First-principles data

isolated Kr⁰–In⁰ atom pair, lowest potential curve found, separated-atom asymptote set to zero | scalar-relativistic CCSD(T) (remark: not checked against measurements) | interaction energy at a separation of 0.4 Å 5064.2 eV | interaction energy at a separation of 0.45 Å 3564.3 eV | interaction energy at a separation of 0.5 Å 2581.1 eV | interaction energy at a separation of 0.6 Å 1470.1 eV | interaction energy at a separation of 0.7 Å 891.4 eV | interaction energy at a separation of 0.8 Å 546.5 eV
low-density amorphous structure of InGaZnO$_{4}$ at 5.53 grams per cubic centimetre, Zn atom (bonded to 4 O; 2.59 Å from the defect) at interstitial H (charge +1; as a hydroxyl; nearest metals In at 2.5 Å, Zn at 2.6 Å, Zn at 2.8 Å, Ga at 2.9 Å and Zn at 3.2 Å) | r2SCAN (remark: such values missed their lab check; a learned potential made the glass) | ⁶⁷Zn NQCC (C_Q) 25.6 MHz | EFG asymmetry parameter η 0.80
pristine α-MoO$_{3}$(010), ligand transfer O* + BF3 → O-BF2* + F*, which hands F to a top Mo atom (originally bonded to 6 O), 1.29 nm² surface cell | r²SCAN+rVV10 (remark: a structure isn't fully relaxed; the slab may be too thin) | zero-point energy correction to the reaction energy, from separated reactants to product 0.03 eV
ZrCl$_{4}$ on clean monoclinic HfO$_{2}$($\bar{1}$11), non-dissociative adsorption, θ = 0.76 nm⁻² | ωB97M-V//r²SCAN+rVV10 (remark: not checked against measurements; partly dissociated, with a bond stretched by over 18%) | adsorption energy (negative if bound) -3.78 eV
tetragonal Pt$_{2}$Si, r2SCAN-relaxed structure | HSE06 + Boltzmann transport with a constant mean free path (remark: the same calculation in r2SCAN missed its lab check; the mean Hall coefficient's sign depends on the scattering that is assumed; so anisotropic that a polycrystal's value can lie far from the mean) | ordinary Hall coefficient for B ∥ a and ω$_{cτ}$ ≪ 1 at 295 K (R$_{H}$ < 0 for electrons) -0.306 ×10⁻¹⁰ m³/C | ordinary weak-field Hall coefficient at 295 K with the field along the c axis (negative for electron-like carriers) 0.871 ×10⁻¹⁰ m³/C | ordinary Hall coefficient R$_{0}$ in the weak-field limit at 295 K, averaged over directions (negative for electron-like carriers) 0.086 ×10⁻¹⁰ m³/C
4H-SiC (P63mc) with B on 6.25% of the Si sites (3.0×10²¹ cm⁻³), periodic array of neutral dopants, site beside 4 C (hexagonal), at the undoped r2SCAN lattice, site symmetry 3m, no spin-orbit coupling | TASK on r²SCAN geometries (remark: the same calculation in HSE06 missed its lab check; another form is close in energy, and other methods may prefer it) | conductivity effective mass of the undoped host with the same number of holes in the rigid-band model 1.08 m_e | unscreened plasma energy of the undoped host in the rigid-band approximation at the same hole concentration 1.97 eV
amorphous Al$_{2}$O$_{3}$ surface with an OH density of 7.2 nm⁻², reaction EtI → I* + C2H5* (EtI = iodoethane), 10 Pa gas pressure, 1.11 nm² cell | transition-state theory on optB88-vdW//r²SCAN+rVV10 (remark: r2SCAN+rVV10 missed its lab check on sticking probabilities; one patch of a glass that a learned potential made; other bonds change too; the product can fall back, so it assumes a further step that takes 1 s; the slab has a lower form; with estimated vibrations) | log10 of the net rate per site in s⁻¹ at 150 °C, for this reaction in the absence of competing ones -11.0 | log10 of the net rate per site in s⁻¹ at 250 °C, for this reaction in the absence of competing ones -11.5 | log10 of the net rate per site in s⁻¹ at 350 °C, for this reaction in the absence of competing ones -11.9 | log10 of the net rate per site in s⁻¹ at 450 °C, for this reaction in the absence of competing ones -12.1
diamond cubic Si [Fd$\bar{3}$m, #227], $\mathrm{Li_{i}}$-$\mathrm{O_{i}}$ associate, most stable configuration of each charge state | HSE06 | formation energy relative to the unstrained crystal at -1.5% hydrostatic volume strain, charge +1, Fermi energy at the valence band edge 164 meV | formation energy relative to the unstrained crystal at +1.5% hydrostatic volume strain, charge +1, Fermi energy at the valence band edge -158 meV | change in defect formation energy at -2% biaxial strain in the (001) plane, most favorable orientation, charge state +1, Fermi level at the VBM 372 meV | change in defect formation energy at +2% biaxial strain in the (001) plane, most favorable orientation, charge state +1, Fermi level at the VBM -96 meV | E$_{form}$(ε = -1%) − E$_{form}$(ε = 0), uniaxial σ ∥ [110], q = +1, E$_{F}$ = E$_{V}$, lowest-energy orientation 86 meV | E$_{form}$(ε = +1%) − E$_{form}$(ε = 0), uniaxial σ ∥ [110], q = +1, E$_{F}$ = E$_{V}$, lowest-energy orientation -73 meV